At the HSE06 level, Hf_Zr in free-standing monolayer 1T-ZrS2 (remark: a lower bound, as the guest's own compounds aren't counted; not checked against measurements) shows a formation energy of the neutral defect (Zr-rich, Hf from hcp Hf) of -0.02 eV and a formation energy of the neutral defect (S-rich, Hf from hcp Hf) of -5.31 eV. According to LAK on r2SCAN geometries, a Zn atom (bonded to 4 O; 3.86 Å from the defect) at an O vacancy holding one H (charge -1; as H on metal; the missing O was bonded to 3 In and 1 Ga; nearest metals Ga at 1.6 Å, In at 2.2 Å, In at 2.4 Å, In at 2.5 Å and Ga at 3.4 Å) in amorphous oxide with a metal composition of In:Ga:Zn = 2:1:2 (remark: such values missed their lab check; a learned potential made the glass; the structure isn't a minimum in HSE06; it may ionize in a larger cell; metals trap two of the electrons, and in HSE06 such forms are almost never as stable as charge +1) has a ⁶⁷Zn quadrupole coupling constant (C_Q) of -32.0 MHz. According to r2SCAN-D4//ωB97X-D3(BJ), the reactant adduct in the vapor-phase ligand-exchange step ScBr3 + Si2H6 → ScHBr2 + SiH3SiH2Br (spin multiplicity 1) (remark: not checked against measurements) has an enthalpy relative to the separated reactants at 298 K of -47.5 kJ mol⁻¹. According to rev-vdW-DF2//r2SCAN+rVV10, AlMe3 adsorbed on bare anatase TiO2(101) (molecularly adsorbed at 0.86 per nm²) (remark: not checked against measurements) has an energy of adsorption from one-half of an isolated hexamethyldialuminum molecule of -0.93 eV. According to PBEsol ΔSCF on r2SCAN+rVV10 geometries, an N atom (in C6H20HfLaN3O2; bonded to 2 C and Hf; one of 2 alike) of the adsorbed product of the step La-O-H* + Hf(NMe2)4 → La-O-Hf(NMe2)3* + HNMe2 (earlier: LaCp3 binds at O-H and loses Cp as CpH, then H2O replaces the grafted group's Cp with OH, releasing CpH (twice)) on SiO2(101) (α-cristobalite, single SiOH: 4.9 nm⁻²) (areal coverage of 0.61 per square nanometer) (remark: not checked against measurements; the product may have lower forms; less sure, as electrons probably drifted into a level that the hole pulls down) has a core-level shift (CLS) of N 1s referenced to the N atom with 2 C and one Hf as nearest neighbors in an isolated Hf(NMe2)4 molecule of 0.20 eV. At the rev-vdW-DF2 level, Cl* on Al/Ir-terminated IrAl(110) (remark: this method missed its lab check on binding energies) shows a harmonic ΔG_ads at 200 °C, 10 Pa of -2.33 eV, a harmonic ΔG_ads at 300 °C, 10 Pa of -2.14 eV and a harmonic ΔG_ads at 400 °C, 10 Pa of -1.94 eV. According to PBEsol with spin–orbit coupling + Landauer transport, the asymmetric 61.9° grain boundary (1 -5 5)/(-7 -1 1) (Σ17) in fluorite AuAl2 (remark: the same calculation in r2SCAN missed its lab check on pure metals' clean boundaries) has a RA product of 1.64 fΩ m², a mean electron reflectance with the (1 -5 5) grain as the incident side of 52.3 %, a mean electron reflectance with the (-7 -1 1) grain as the incident side of 51.7 % and a Landauer–Büttiker conductance per unit area of 0.3166 ×10¹⁵ S/m². According to r2SCAN on r2SCAN+rVV10 geometries, a Cl atom (bonded to Ti, and to Al of the surface; Cl-Ti 2.47 Å, Cl-surface Al 2.27 Å) of intact adsorbed TiCl4 on clean α-Al2O3(0001) slab (areal coverage of 0.73 per square nanometer) (remark: partly dissociated, with a bond stretched by over 18%) has a net Bader charge of the chlorine atom in the ground state of -0.70 e, a final-state partial charge on Cl from Bader analysis, including the charge of the core hole of 0.02 e and a Bader electrons gained by the adsorbate upon core-hole creation (overestimates the charge transfer) of 0.23. At the rev-vdW-DF2//r2SCAN+rVV10 level, the etch step (*Ge)2SiF2 + HF(g) + H2O(g) → (*Ge)SiF3 + *GeH + H2O(g) (HF breaking the Si-Ge back bond, with H2O as the proton's relay; once the site has reacted with 1 HF) on Si0.5Ge0.5(100) 2×1 with a single H bonded to each dimer atom (Si site with initial d(Si–F) = 1.60, 1.60 Å and d(Si–Ge) = 2.37, 2.37 Å, 1.22 nm² supercell) (remark: r2SCAN+rVV10 missed its lab check on barriers; a higher saddle may lie on the way; one random arrangement of the alloy; the saddle covers only a later part of the step) shows a reaction barrier with respect to the adsorbed reactant of 1.00 eV and a transition-state energy relative to the separated reactants of 0.25 eV. According to CCSD(T)//ωB97X-D3(BJ), the gas-phase oxidative addition RhCp + NH3 → RhH(NH2)Cp (remark: the same calculation in ωB97M-V missed its lab check on transition metals' reaction enthalpies) has a reaction enthalpy ΔHr (298 K) of -146.0 kJ mol⁻¹. According to rev-vdW-DF2, benzene adsorbed on Ru(0001), with a full layer of H in fcc hollows (molecularly adsorbed at 0.99 per nm²) (remark: not checked against measurements) has an adsorbate binding energy Eb (more negative = stronger binding) of -0.47 eV. At the LDA level, SrHfO3 in the perovskite structure with 1 La and 1 N substituting for Sr and O, respectively, per 8 f.u. (lowest-energy ordering sampled, stress-free Pm structure, pseudocubic axes labeled so that a ≤ b ≤ c) (remark: the same calculation in PBEsol on the r2SCAN+rVV10 structure missed its lab check) shows an electronic dielectric constant along a of 4.66, a clamped-ion permittivity along the b axis of 4.66 and an optical-frequency dielectric constant for E ∥ c of 4.73.